{"compound": "Y4GeSiC", "space_group": "Cmcm", "method": "DFT-r2SCAN", "interband contribution to ε_2 at 3 eV": 9.8, "interband contribution to ε_2 at 5 eV": 7.5}
{"compound": "wurtzite HgTe", "space_group": "P63mc", "method": "r2SCAN+rVV10", "interband contribution to ε_2 at 0.5 eV": 3.7, "interband contribution to ε_2 at 0.75 eV": 3.6, "interband contribution to ε_2 at 1 eV": 3.5, "interband contribution to ε_2 at 1.25 eV": 3.6, "interband contribution to ε_2 at 1.5 eV": 3.9, "interband contribution to ε_2 at 2 eV": 6.9}
{"compound": "InSn2Sb3", "space_group": "I4/mmm", "method": "r2SCAN+rVV10", "interband contribution to ε_2 at 0.5 eV": 48, "interband contribution to ε_2 at 0.75 eV": 37, "interband contribution to ε_2 at 1 eV": 62, "interband contribution to ε_2 at 1.25 eV": 66, "interband contribution to ε_2 at 1.5 eV": 46, "interband contribution to ε_2 at 2 eV": 27}
{"compound": "Ca4ZnGa3", "space_group": "Pmm2", "method": "DFT-r2SCAN", "interband contribution to ε_2 at 0.5 eV": 36, "interband contribution to ε_2 at 0.75 eV": 21, "interband contribution to ε_2 at 1 eV": 26, "interband contribution to ε_2 at 1.25 eV": 29, "interband contribution to ε_2 at 1.5 eV": 20, "interband contribution to ε_2 at 2 eV": 13}